With r²SCAN, we obtain for Ir₅P₂Y₂ (P4/mmm) a volume-normalized absorption cross section of a small nanosphere in water (400–700 nm) of 11 μm²/μm³ and a volume-normalized absorption cross section of a small nanosphere in water (700–1350 nm) of 3.4 μm²/μm³.

With r²SCAN+rVV10, we obtain for RbNaTl2Br8 (I-4) a closest Tl–Br contact distance of 2.60 Å, a closest Na–Br contact distance of 3.12 Å and a closest Rb–Br contact distance of 3.32 Å.

With r²SCAN, we obtain for B₂InTa₃ (P6₃/mmc) a plasma frequency of 3.12 eV, an rms band velocity at the Fermi level of 4.14 ×10⁵ m/s, a ρ_0λ product of 25.2 ×10⁻¹⁶ Ω m², a smallest intraband plasma frequency of 3.05 eV, a largest principal value of ω_p of 3.16 eV and a product of resistivity and electron mean free path along the most favourable axis of 24.6 ×10⁻¹⁶ Ω m².

Calculations on CaMn₂O₆Sr (Cmmm) with r²SCAN+U yield an effective hole mass along the crystallographic c axis of 0.87 m0, a hole eff. mass (a direction) of 1.9 m0 and a m_h* (∥ b) of 3.6 m0.

With r²SCAN, we obtain for GeIn₃Sr₂ (Pmm2) an absorptive part ε_2 of the interband dielectric function averaged from 800 to 2500 nm of 12.

Calculations on double perovskite lanthanum zinc titanate with r²SCAN yield a number of electrons in occupied 5d states per La atom of 1.1, a normalized first moment of the occupied La 5d projected density of states about the VBM of -2.80 eV, a number of electrons in occupied 4f states per La atom of 0.2, a normalized first moment of the occupied La 4f projected density of states about the VBM of -1.81 eV, a number of electrons in occupied 3d states per Zn atom of 9.9 and a normalized first moment of the occupied Zn 3d projected density of states about the VBM of -4.36 eV.

Calculations on In₃La₂SnTe₆ (C2/m) with r²SCAN+rVV10 yield a formation energy per atom of -0.89 eV atom⁻¹.

With r²SCAN+rVV10, we obtain for Pd₃PtSe₈ (R3̄m) a real part of the dielectric function at 633 nm of 8.3 and an imaginary part of the dielectric constant at a wavelength of 633 nm of 22.

Calculations on Co₅CuZr₆ (Immm) with r²SCAN yield a Cu atomic magnetic moment μ(Cu) of -0.08 Bohr magnetons.

With r²SCAN+rVV10, we obtain for Br₂I₂Na₂Sr (C2/m) a magnitude of e²qQ/h at the Sr site of 22.7 MHz, a highest nuclear quadrupole resonance frequency of strontium of 3.72 MHz, an electric field gradient V_zz at I of 11.6 ×10²¹ V/m², an electric field gradient asymmetry η at the iodine nucleus of 0.15, a magnitude of e²qQ/h at the I site of 192 MHz and a highest nuclear quadrupole resonance frequency of iodine of 57.4 MHz.

Calculations on BaPtZn (Pnma) with r²SCAN yield an average partial charge on barium by Bader partitioning of 1.24 e, an average partial charge on platinum by Bader partitioning of -1.41 e and an average partial charge on zinc by Bader partitioning of 0.17 e.

Calculations on CaNi₃Zn₂ (P6/mmm) with r²SCAN yield a real part of the dielectric function at 633 nm of -9.5 and an imaginary part of the dielectric constant at a wavelength of 633 nm of 14.

Calculations on TlAl3(BO3)4 (R32) with r²SCAN shifted to the HSE06 gap yield a static refractive index n(0) of 1.82, a high-frequency dielectric constant ε_∞ of 3.33, a 589 nm refractive index of 1.86, a long-wavelength birefringence of 0.100, a birefringence at 589 nm of 0.115 and a V_d of 29.

Calculations on Y5As4Se (Immm) with r²SCAN yield a color coordinate L* of 64, a colour parameter a* of -2, a CIE 1976 b* coordinate of -2 and a chroma C* of 3.

Calculations on Tl2AgCuCl4 (I-42m) with r²SCAN+rVV10 yield a m* of holes parallel to the (001) plane of 6.5 m0 and an effective hole mass along the crystallographic c axis of 4.0 m0.

Calculations on NaPr2IrO6 (P21/c) with r²SCAN shifted to the HSE06 gap (remark: 4f levels left out) yield a theoretical excess of the optical onset over the energy gap of 0.05 eV, an optical absorption edge at 10 μm⁻¹ (direct transitions only) of 1.70 eV, an optical absorption coefficient for vertical transitions at a wavelength of 589 nm of 8.5 per μm and a photovoltaic efficiency limit of a 0.5 μm film from direct optical transitions of 26.7 %.

Calculations on LuCm(PO₄)₂ (I4̄m2) with r²SCAN yield a formation energy per atom of -3.19 eV atom⁻¹.

Calculations on NbTaW (Cmcm) with r²SCAN yield an electric field gradient V_zz at Ta of 2.02 ×10²¹ V/m², an electric field gradient asymmetry η at the tantalum nucleus of 0.13, a magnitude of e²qQ/h at the Ta site of 155 MHz, a highest nuclear quadrupole resonance frequency of tantalum of 33.2 MHz, an electric field gradient V_zz at Nb of -0.64 ×10²¹ V/m² and an electric field gradient asymmetry η at the niobium nucleus of 0.47.

With r²SCAN+rVV10, we obtain for Nb₂Te₆Zr (C2/m) a d ln μ/d ln V of the magnetic moment μ of 4.00 and a bulk modulus of 29.8 GPa.

Calculations on IrNi₄Sc₅ (P4/mmm) with r²SCAN yield an Im ε_inter at ħω = 3 eV of 11 and an Im ε_inter at ħω = 5 eV of 12.

With r²SCAN shifted to the HSE06 gap, we obtain for NS₃Y₃ (P2₁/c) an optical absorption edge at 1 μm⁻¹ (direct transitions only) of 3.38 eV, a theoretical excess of the optical onset over the energy gap of 0.18 eV, an optical absorption edge at 10 μm⁻¹ (direct transitions only) of 3.71 eV, an optical absorption coefficient for vertical transitions at a wavelength of 589 nm of 0.00 per μm and a photovoltaic efficiency limit of a 0.5 μm film from direct optical transitions of 1.7 %.

Calculations on Mo₅Nb₄Zr (P4/mmm) with r²SCAN yield an elastic stiffness C11 of 346 GPa, an elastic stiffness C12 of 143 GPa, an elastic stiffness C13 of 133 GPa, an elastic stiffness C33 of 336 GPa, an elastic stiffness C44 of 41.7 GPa and an elastic stiffness C66 of 41.0 GPa.

Calculations on Ga₂In₇Sr₃ (Cmmm) with r²SCAN yield a dip position in the reflection spectrum of 390 nm and a reflectivity at the dip of 59 %.

With r²SCAN, we obtain for Pd8In (I4/mmm) an elastic stiffness C11 of 257 GPa, an elastic stiffness C12 of 109 GPa, an elastic stiffness C13 of 160 GPa, an elastic stiffness C33 of 210 GPa, an elastic stiffness C44 of 76.3 GPa and an elastic stiffness C66 of 25.2 GPa.